Computed values

| Compound | Space group | System | Theory | Remark | Result |
|---|---|---|---|---|---|
| β-Si3N4 | P63/m | point defect Ge_N, 3-fold Si-coordinated N site, mean distance 1.74 Å, total magnetic moment 1 μB for q = 0 and 0 μB for q = -1, metastable configuration for q = 0 | hybrid DFT (HSE06) | one charge is never the lowest (negative U); it has rearranged away from the named sites; such values missed their lab check | Franck–Condon relaxation energy in charge state 0 after a vertical transition from charge state -1 1.06 eV; Franck–Condon relaxation energy in charge state -1 after a vertical transition from charge state 0 1.39 eV |
| 4H-SiC | - | point defect Si_i, net spin moment: 1 μB for charge -1, 0 μB for charge -2 | DFT (r2SCAN) | one charge is never the lowest (negative U); such values missed their lab check | Franck–Condon relaxation energy in charge state -1 after a vertical transition from charge state -2 0.45 eV; Huang–Rhys factor in charge state -1, starting from the geometry of charge state -2 9.0; effective phonon energy ħΩ in charge state -1, along the -1/-2 configuration coordinate 44 meV; Franck–Condon relaxation energy in charge state -2 after a vertical transition from charge state -1 0.44 eV; Huang–Rhys factor in charge state -2, starting from the geometry of charge state -1 8.4; effective phonon energy ħΩ in charge state -2, along the -1/-2 configuration coordinate 45 meV |
| monoclinic HfO2 | P21/c | interstitial Cu, net spin 1 μB at charge 0 and 0 μB at charge -1 | hybrid DFT (HSE06) | one charge is never the lowest (negative U); such values missed their lab check | Franck–Condon relaxation energy in charge state 0 after a vertical transition from charge state -1 1.00 eV; Huang–Rhys factor in charge state 0, starting from the geometry of charge state -1 28; effective phonon energy ħΩ in charge state 0, along the 0/-1 configuration coordinate 29 meV; Franck–Condon relaxation energy in charge state -1 after a vertical transition from charge state 0 0.94 eV; Huang–Rhys factor in charge state -1, starting from the geometry of charge state 0 25; effective phonon energy ħΩ in charge state -1, along the 0/-1 configuration coordinate 31 meV |
| GaN | - | (Mn_Ga + V_Ga) complex, net spin moment: 1 μB for charge +2, 2 μB for charge +1 | DFT (r2SCAN) | the spin is unsure; may be a broken-symmetry spin state; such values missed their lab check | Franck–Condon relaxation energy in charge state +2 after a vertical transition from charge state +1 0.46 eV; Huang–Rhys factor in charge state +2, starting from the geometry of charge state +1 12; effective phonon energy ħΩ in charge state +2, along the +2/+1 configuration coordinate 31 meV; Franck–Condon relaxation energy in charge state +1 after a vertical transition from charge state +2 0.44 eV; Huang–Rhys factor in charge state +1, starting from the geometry of charge state +2 11; effective phonon energy ħΩ in charge state +1, along the +2/+1 configuration coordinate 31 meV |
| HfSiO4 | I41/amd | vacancy of Si, net spin 1 μB at charge -3 and 0 μB at charge -4, in a metastable form at charge -3 | HISS | one charge is never the lowest (negative U); an unsure charge correction; such values missed their lab check | Franck–Condon relaxation energy in charge state -3 after a vertical transition from charge state -4 1.35 eV; Huang–Rhys factor in charge state -3, starting from the geometry of charge state -4 39; effective phonon energy ħΩ in charge state -3, along the -3/-4 configuration coordinate 29 meV; Franck–Condon relaxation energy in charge state -4 after a vertical transition from charge state -3 1.59 eV; Huang–Rhys factor in charge state -4, starting from the geometry of charge state -3 43; effective phonon energy ħΩ in charge state -4, along the -3/-4 configuration coordinate 32 meV |
| InGaZnO4 | P2/m | vacancy of O next to interstitial H, with its cations ordered, on the O site with 3 In + 1 Zn neighbours at a mean 2.12 Å, net spin 1 μB at charge +2 and 0 μB at charge +1, in a metastable form at charge +1 | DD-r2SCAN | one charge is never the lowest (negative U); the pair isn't bound at some charges; such values missed their lab check | Franck–Condon relaxation energy in charge state +2 after a vertical transition from charge state +1 1.39 eV; Franck–Condon relaxation energy in charge state +1 after a vertical transition from charge state +2 0.94 eV |
| diamond cubic Si | Fd-3m | interstitial Fe next to interstitial H, net spin 2 μB at charge +1 and 3 μB at charge 0, in a metastable form at charge +1 | HISS | such values missed their lab check | Franck–Condon relaxation energy in charge state +1 after a vertical transition from charge state 0 0.11 eV; Huang–Rhys factor in charge state +1, starting from the geometry of charge state 0 5.2; effective phonon energy ħΩ in charge state +1, along the +1/0 configuration coordinate 22 meV; Franck–Condon relaxation energy in charge state 0 after a vertical transition from charge state +1 0.12 eV; Huang–Rhys factor in charge state 0, starting from the geometry of charge state +1 5.3; effective phonon energy ħΩ in charge state 0, along the +1/0 configuration coordinate 22 meV |
| α-quartz SiO2 | P3221 | (B_Si + V_O) complex, net spin moment: 1 μB for charge 0, 0 μB for charge -1 | hybrid DFT (HSE06) | the pair isn't bound at some charges; such values missed their lab check | Franck–Condon relaxation energy in charge state 0 after a vertical transition from charge state -1 2.95 eV; Franck–Condon relaxation energy in charge state -1 after a vertical transition from charge state 0 1.82 eV |